DFT results

formula, space group, method, ΔH_f [eV per atom]
PtAl4Si (platinum aluminum silicide), P4/mmm, r2SCAN, -0.51